Calculated properties

Task: estimate the harmonic transition-state theory on RPBE//rev-vdW-DF2 result for scission of chemisorbed SiN into N and Si adatoms on Si-terminated NiSi₂(111) (remark: the surface itself rearranges).
Answer: decadic logarithm of the forward rate coefficient in s⁻¹ at 200 °C 1.7, decadic logarithm of the forward rate coefficient in s⁻¹ at 300 °C 3.6, decadic logarithm of the forward rate coefficient in s⁻¹ at 400 °C 4.9 and lg(k_rev/s⁻¹) at 300 °C, site-normalised, unit coverages 8.6

Q: What does harmonic transition-state theory on optB88-vdW//rev-vdW-DF2 give for NiAl(110), Al/Ni-terminated: cyclo[CH₂CH₂CH₂CHCH]* → cyclo[CH₂CH₂CHCHCH]* + H* (remark: the same calculation in rev-vdW-DF2 missed its lab check on barriers)?
A: The decadic logarithm of the forward rate coefficient in s⁻¹ at 200 °C is 0.6, the decadic logarithm of the forward rate coefficient in s⁻¹ at 300 °C is 2.5, the decadic logarithm of the forward rate coefficient in s⁻¹ at 400 °C is 3.9, the lg(k_rev/s⁻¹) at 300 °C, site-normalised, unit coverages is 7.8 and the log10 of the reactive sticking coefficient at 300 °C is -8.7.

Task: estimate the harmonic transition-state theory on RPBE//rev-vdW-DF2 result for CO₂(a) → CO(a) + O(a) on the W(110) facet.
Answer: decadic logarithm of the forward rate coefficient in s⁻¹ at 200 °C 11.8, decadic logarithm of the forward rate coefficient in s⁻¹ at 300 °C 12.1, decadic logarithm of the forward rate coefficient in s⁻¹ at 400 °C 12.3, lg(k_rev/s⁻¹) at 300 °C, site-normalised, unit coverages -2.4 and log10 of the reactive sticking coefficient at 300 °C 0.0

Q: What does harmonic transition-state theory on rev-vdW-DF2 give for the reaction TaH2(Cp)* → TaH2* + (Cp)* on N-terminated ε-TaN(10-11) (remark: this method missed its lab check on barriers; a much lower path may exist; DFT didn't follow the whole path)?
A: The decadic logarithm of the forward rate coefficient in s⁻¹ at 200 °C is -4.0, the decadic logarithm of the forward rate coefficient in s⁻¹ at 300 °C is -1.0, the decadic logarithm of the forward rate coefficient in s⁻¹ at 400 °C is 1.1 and the lg(k_rev/s⁻¹) at 300 °C, site-normalised, unit coverages is 8.0.

Q: What does harmonic transition-state theory on optB88-vdW//rev-vdW-DF2 give for the surface step Ir(C₂H₄)(ads) → Ir(ads) + C₂H₄(ads) on IrAl(110) with mixed Al/Ir termination (remark: the same calculation in rev-vdW-DF2 missed its lab check on barriers; no saddle was found on the path)?
A: The decadic logarithm of the forward rate coefficient in s⁻¹ at 200 °C is 1.0, the decadic logarithm of the forward rate coefficient in s⁻¹ at 300 °C is 3.2, the decadic logarithm of the forward rate coefficient in s⁻¹ at 400 °C is 4.7 and the lg(k_rev/s⁻¹) at 300 °C, site-normalised, unit coverages is 7.4.

Task: estimate the harmonic transition-state theory on optB88-vdW//rev-vdW-DF2 result for the reaction CH3C(CH2)OH* → CH3C(CH)OH* + H* on Ru(0001) (remark: the same calculation in rev-vdW-DF2 missed its lab check on barriers).
Answer: decadic logarithm of the forward rate coefficient in s⁻¹ at 200 °C 11.1, decadic logarithm of the forward rate coefficient in s⁻¹ at 300 °C 11.5, decadic logarithm of the forward rate coefficient in s⁻¹ at 400 °C 11.7, lg(k_rev/s⁻¹) at 300 °C, site-normalised, unit coverages 7.5 and log10 of the reactive sticking coefficient at 300 °C 0.0

Q: What does harmonic transition-state theory on optB88-vdW//rev-vdW-DF2 give for the reaction Mo((CH3)3CN)2(N(CH3)2)(NH)* → Mo((CH3)3CN)2(NH)* + N(CH3)2* on Mo/N-terminated β-Mo2N(001) (remark: the same calculation in rev-vdW-DF2 missed its lab check on barriers; the program warned about an electronic state)?
A: The decadic logarithm of the forward rate coefficient in s⁻¹ at 200 °C is 4.5, the decadic logarithm of the forward rate coefficient in s⁻¹ at 300 °C is 6.1, the decadic logarithm of the forward rate coefficient in s⁻¹ at 400 °C is 7.2 and the lg(k_rev/s⁻¹) at 300 °C, site-normalised, unit coverages is 8.4.

Task: estimate the harmonic transition-state theory on RPBE//rev-vdW-DF2 result for the surface reaction TiHF₃(ads) + H(ads) → TiF₃(ads) + H₂(ads) on γ-TiAl(110), Al-terminated (remark: the saddle is only one stage's, and another may be higher; DFT didn't follow the whole path).
Answer: base-10 logarithm of the per-site forward rate constant in s⁻¹ at 200 °C and unit coverages 0.5, base-10 logarithm of the per-site forward rate constant in s⁻¹ at 300 °C and unit coverages 2.8 and base-10 logarithm of the per-site forward rate constant in s⁻¹ at 400 °C and unit coverages 4.4

Task: estimate the harmonic transition-state theory on rev-vdW-DF2 result for the reaction Al(N(CH3)2)3I* → Al(N(CH3)2)3* + I* on Al-terminated θ-CuAl2(001) (remark: this method missed its lab check on barriers).
Answer: decadic logarithm of the forward rate coefficient in s⁻¹ at 200 °C 4.9, decadic logarithm of the forward rate coefficient in s⁻¹ at 300 °C 6.4, decadic logarithm of the forward rate coefficient in s⁻¹ at 400 °C 7.5 and lg(k_rev/s⁻¹) at 300 °C, site-normalised, unit coverages 5.4

Q: What does harmonic transition-state theory on rev-vdW-DF2 give for the reaction CH3C(CH3)NC(CH3)NC(CH2)CH2* + O* → CH3C(CH2)NC(CH3)NC(CH2)CH2* + OH* on Cu(111) (remark: this method missed its lab check on barriers)?
A: The base-10 logarithm of the per-site forward rate constant in s⁻¹ at 200 °C and unit coverages is 10.7, the base-10 logarithm of the per-site forward rate constant in s⁻¹ at 300 °C and unit coverages is 10.9, the base-10 logarithm of the per-site forward rate constant in s⁻¹ at 400 °C and unit coverages is 11.0 and the lg(k_rev/s⁻¹) at 300 °C, site-normalised, unit coverages is 7.1.

Task: estimate the harmonic transition-state theory on r²SCAN+rVV10//rev-vdW-DF2 result for the Langmuir–Hinshelwood step cyclo[C(CCH)CHCHCHCHCH](a) + O(a) → cyclo[C(CCH)CCHCHCHCH](a) + OH(a) over Mo(110) (remark: the same calculation in rev-vdW-DF2 missed its lab check on barriers).
Answer: base-10 logarithm of the per-site forward rate constant in s⁻¹ at 200 °C and unit coverages -5.4, base-10 logarithm of the per-site forward rate constant in s⁻¹ at 300 °C and unit coverages -2.2, base-10 logarithm of the per-site forward rate constant in s⁻¹ at 400 °C and unit coverages 0.1 and lg(k_rev/s⁻¹) at 300 °C, site-normalised, unit coverages 9.2

Q: What does harmonic transition-state theory on rev-vdW-DF2 give for HCN(a) → CH(a) + N(a) on the Ni(111) facet (remark: this method missed its lab check on barriers)?
A: The decadic logarithm of the forward rate coefficient in s⁻¹ at 200 °C is 0.0, the decadic logarithm of the forward rate coefficient in s⁻¹ at 300 °C is 2.2, the decadic logarithm of the forward rate coefficient in s⁻¹ at 400 °C is 3.8, the lg(k_rev/s⁻¹) at 300 °C, site-normalised, unit coverages is 3.0 and the log10 of the reactive sticking coefficient at 300 °C is -0.3.